Task: estimate the HSEsol result for a substitutional Bi impurity at the Te site (Bi_Te) (site 1 of 2) in a sheet of GeSb₂Se₂Te₂ (1/8 substitution) (remark: doubtful).
Answer: total magnetic moment per cell 0.966 Bohr magnetons